DFT results

Pb₃ZrTiSnO₉ (Cm, #8)
functional: PBEsol
formation energy: -2.1 eV/atom

MgSn3O4 (C2/m), sheet, 1 layer
functional: r2SCAN+D3(BJ)
formation energy: -1.6 eV/atom